DFT results

Task: estimate the r2SCAN with a full core hole result for an O atom (neighbours Ga at 1.83 Å (which has 4 O), Ga at 1.92 Å (4 O), In at 2.28 Å (4 O); 2.8 Å from the defect) at an O vacancy (charge 0; the missing O was bonded to 2 In and 2 Ga; nearest metals In at 1.6 Å, Ga at 2.0 Å, Ga at 2.4 Å, In at 2.6 Å and Zn at 2.9 Å) in amorphous InGaZnO4 (1 eV broadening, energy scale calibrated to ZnO's measured peak) (remark: not checked against measurements; a learned potential made the glass).
Answer: peak cross-section of the O K-edge absorption (1st of 3 peaks) 0.74 Mb, peak cross-section of the O K-edge absorption (2nd of 3 peaks) 0.82 Mb and peak cross-section of the O K-edge absorption (3rd of 3 peaks) 0.65 Mb